Simulation summary

monoclinic BeCuAlSe3 (Cm)
functional: r2SCAN
volumetric mass density: 4.633 g/cm^3
mean nearest-neighbour (NN) spacing: 2.284 angstrom
lattice constant a: 12.73 angstrom
unit-cell parameter b: 3.833 angstrom
c-axis length: 5.476 angstrom
∠(a, c) of the conventional cell: 115.5 deg

monoclinic La3Tl3S3TeSe2 (Cm)
functional: MACE-MPA-0 (machine-learned potential)
average volume per atom: 32.4 Å3/atom